Ge_Nb in a-Ni₆₀Nb₄₀ (arithmetic mean over sites) was studied in PBEsol on r2SCAN geometries (remark: not checked against measurements; a learned potential made the glass; only 1 site gave a value; sites were chosen for an easy hop of the host's atom), where its hopping barrier to a neighbouring vacant Nb site equals 0.27 eV.